Calculated properties

| Compound | Symmetry | Case | Method | Result |
|---|---|---|---|---|
| HfSiO4 | I41/amd | vanadium (V, which isn't a vacancy) on Si's site | DD-RSH-CAM | shortest V–O bond length, q = +1 1.66 angstrom; off-center distance of the V dopant, charge state +1 0.00 angstrom; shortest V–O bond length, q = 0 1.74 angstrom; off-center distance of the V dopant, charge state 0 0.00 angstrom; shortest V–O bond length, q = -1 1.82 angstrom; off-center distance of the V dopant, charge state -1 0.00 angstrom |
| PZT 50/50 | R3m, no. 160 | vanadium-on-titanium substitution | r²SCAN | shortest V–O bond length, q = 0 1.74 angstrom; off-center distance of the V dopant, charge state 0 0.08 angstrom; shortest V–O bond length, q = -1 1.99 angstrom; off-center distance of the V dopant, charge state -1 0.07 angstrom; shortest V–O bond length, q = -2 2.05 angstrom; off-center distance of the V dopant, charge state -2 0.10 angstrom |